DFT results

PBE gives cubic perovskite CsCaF$_{3}$ (remark: doubtful) a hole effective mass (harmonic mean over directions) of 3.481 mₑ.

PBE gives ordered Sn$_{0.25}$Si$_{0.75}$O$_{2}$ (#160) (remark: doubtful) a hole effective mass (harmonic mean over directions) of 2.212 mₑ.

PBEsol predicts that Sr$_{2}$ZrSnO$_{6}$ (#87) (+1.5% isotropic strain within the (100) plane) (remark: doubtful) has a hole effective mass (harmonic mean over directions) of 2.268 mₑ.

PBE predicts that ordered W$_{0.5}$Mo$_{0.5}$O$_{3}$ (#35) (uniaxially strained by -1.5% along [001]) (remark: doubtful) has a hole effective mass (harmonic mean over directions) of 1.899 mₑ.

PBE gives ordered Mg$_{0.8}$Cd$_{0.2}$S (#160) (in the Mg$_{4}$CdSe$_{5}$ lattice) a hole effective mass (harmonic mean over directions) of 0.658 mₑ.

PBE+D3(BJ) predicts that cubic LaAlO3 (Pm-3m) (+0.5% biaxial strain in the (001) plane) (remark: doubtful) has a hole effective mass (harmonic mean over directions) of 0.912 mₑ.

LDA predicts that ordered Ga$_{0.2}$Al$_{0.8}$P (#44) has a hole effective mass (harmonic mean over directions) of 0.313 mₑ, a G$_{VRH}$ of 50.58 GPa and a Hill Young's modulus E$_{H}$ of 127.6 GPa.

r2SCAN gives a two-dimensional crystal of GaN a hole effective mass (harmonic mean over directions) of 1.199 mₑ.

PBEsol predicts that HfSi$_{2}$O$_{6}$ (#21) (remark: doubtful) has a hole effective mass (harmonic mean over directions) of 1.974 mₑ.

mBJ predicts that In2Si2O7 (C2/m) (+2% biaxial strain in the (001) plane) (remark: doubtful) has a hole effective mass (harmonic mean over directions) of 2.774 mₑ.

PBE gives ordered ZnSe$_{0.5}$Te$_{0.5}$ (#160) a hole effective mass (harmonic mean over directions) of 0.175 mₑ.

mBJ gives Sr$_{3}$HfSn$_{2}$O$_{9}$ (#123) a hole effective mass (harmonic mean over directions) of 1.905 mₑ.

PBEsol predicts that 8H-SiC (P63mc) (+1.6% biaxial strain in the (10-10) plane, other dimensions held) has a hole effective mass (harmonic mean over directions) of 0.631 mₑ, an E$_{strain}$ of 8.939 meV per atom and an average in-plane stress (σ$_{xx}$ + σ$_{yy}$)/2 (tensile > 0) of 8.678 GPa. In experiments on unstrained SiC (6H, P63mc), the hole mass is 1 m_e (single overall value).

r2SCAN predicts that 10H-ZnS (uniaxially strained by -1.5% along [11$\bar{2}$0], zero transverse strain) has a hole effective mass (harmonic mean over directions) of 0.497 mₑ. In experiments on unstrained ZnS (phase not stated), the hole mass is 0.58 m_e (300 K, zincblende and wurtzite not distinguished).

PBEsol gives a two-dimensional crystal of SnBiSbTe$_{4}$ (remark: doubtful) a hole effective mass (harmonic mean over directions) of 0.194 mₑ.

rev-vdW-DF2 predicts that h-BN (#194) (uniaxially strained by -2.4% along [1$\bar{1}$00], zero transverse strain) (remark: doubtful) has a hole effective mass (harmonic mean over directions) of 0.984 mₑ.